First-principles data

compound & symmetry & functional & remark & calculated band gap [eV] \\
\hline
CaSc6Se8 & Fm-3m & HSE & - & 0.0 \\
Cs2RbTiCl6 & C2/m & HSE & - & 2.7 \\
Ca2CuO2I2 & I4/mmm & r2SCAN+rVV10 & - & 0.7 \\
Pb3Bi2S6 & C2/m & r2SCAN+rVV10 & - & 0.8 \\
NaMo2O2Cl6 & C2/m & HSE & - & 0.0 \\
SrAgVTe3 & P2_1/m & HSE & - & 0.5 \\
K4Mo2O6S2·3H2O & C2/c & HSE & - & 4.4 \\
Sm3(BO3)S3 & P-1 & HSE & 4f levels left out & 2.3 \\